Calculations on gaseous SCl3⁺ (singlet, cation of: sulfur trichloride) with ωB97X-D3(BJ) yield a zero-point energy of 0.152 eV.

With ωB97X-D3(BJ), we obtain for gaseous MoCl3(OEt)⁻ (quartet, anion of: trichloro(ethoxo)molybdenum) a zero-point energy of 2.005 eV.

Calculations on gaseous GeHI (name: iodogermylene) with ωB97X-D3(BJ) yield a zero-point energy of 0.181 eV.

Calculations on gaseous LaCl3(C2H4)⁺ (doublet, cation of: trichloro(ethylene)lanthanum) with ωB97X-D3(BJ) yield a zero-point energy of 1.514 eV.

Calculations on gaseous TaCl4(OSiMe3)⁺ (doublet, in loosely held pieces, cation of: tetrachloro(trimethylsiloxo)tantalum) with ωB97X-D3(BJ) yield a zero-point energy of 3.208 eV.

With ωB97X-D3(BJ), we obtain for gaseous [AlF3]2 (name: aluminium trifluoride dimer) a zero-point energy of 0.485 eV, a lowest harmonic wavenumber of 30 cm-1 and a highest harmonic wavenumber of 976 cm-1.

Calculations on gaseous CrO2(NH2)2⁺ (doublet, cation of: diamidodioxochromium) with ωB97X-D3(BJ) yield a zero-point energy of 1.574 eV.

Calculations on gaseous SnCl(OMe)⁻ (doublet, anion of: chloro(methoxo)tin) with ωB97X-D3(BJ) yield a zero-point energy of 1.129 eV, a lowest harmonic wavenumber of 81 cm-1 and a highest harmonic wavenumber of 3020 cm-1.

Calculations on gaseous GaBr2I⁺ (doublet, cation of: dibromoiodogallium) with ωB97X-D3(BJ) yield a zero-point energy of 0.069 eV.

Calculations on gaseous TiF4(AsH3) (name: (arsine)tetrafluorotitanium) with ωB97X-D3(BJ) yield a zero-point energy of 0.929 eV.

With ωB97X-D3(BJ), we obtain for gaseous Ir(OH)⁺ (quartet, cation of: hydroxoiridium) a zero-point energy of 0.333 eV.

With ωB97X-D3(BJ), we obtain for gaseous GeF3I (name: trifluoroiodogermane) a zero-point energy of 0.222 eV, a lowest harmonic wavenumber of 140 cm-1 and a highest harmonic wavenumber of 767 cm-1.